Simulation summary

Formula, System, Theory, Remark, Result
extra O atom at an interstitial site near the amorphous ZrO2/amorphous Al2O3 interface, "5.3 Å into the amorphous ZrO2 from interface 1, bonded to 1 O + 2 Zr at charge +2, bonded to 3 Zr at charge -2", DFT-HSE06, one site in one model; a metastable level; the glass itself may hold the carrier; not converged with the cell's size; its depth differs with its charge; this method missed its lab check; includes rebonding, "charge transition level above the a-ZrO2 VBM for -1 → -2, at the fixed geometry of the initial charge state 2.81 eV; structural relaxation energy after vertical charging, q = -1 to q = -2 1.89 eV; configuration-coordinate difference ΔQ between the -1 and -2 charge states 5.9 amu^½ Å"
near-interface oxygen vacancy in a-ZrO2/a-SiO2, "5.7 Å into the amorphous ZrO2 from interface 2, at a site bonded to 3 Zr", DFT-HSE06, one site in one model; the glass itself may hold the carrier; this method missed its lab check, "charge transition level above the a-ZrO2 VBM for -1 → -2, at the fixed geometry of the initial charge state 5.42 eV; structural relaxation energy after vertical charging, q = -1 to q = -2 0.64 eV; charge transition level above the a-ZrO2 VBM for -2 → -1, at the fixed geometry of the initial charge state 3.95 eV; structural relaxation energy after vertical charging, q = -2 to q = -1 0.83 eV; configuration-coordinate difference ΔQ between the -1 and -2 charge states 3.1 amu^½ Å"